Within r²SCAN, CaCr2Al10 [P4/nmm] is found to have a states at the Fermi level per eV per atom of its element (Ca 3d) of 0.24, a states at the Fermi level per eV per atom of its element (Cr 3d) of 0.89 and a states at the Fermi level per eV per atom of its element (Al 3p) of 0.21. Within r²SCAN, La2Ni15Ag2 [R-3m] is found to have an electrons per atom (filled shells, La 5d) of 2.5, a band centre from the Fermi level (filled shells, La 5d) of -2.88 eV, an electrons per atom (filled shells, La 4f) of 0.2, a band centre from the Fermi level (filled shells, La 4f) of -1.86 eV, an electrons per atom (filled shells, Ni 3d) of 8.8 and a band centre from the Fermi level (filled shells, Ni 3d) of -1.89 eV. Ti11Co4Ga9 [Cmmm] was studied in r²SCAN, where its formation energy equals -0.50 eV per atom. Within r²SCAN+rVV10, KAcZnS3 [P2_1/m] is found to have a mean electron effective mass of 0.51 electron masses.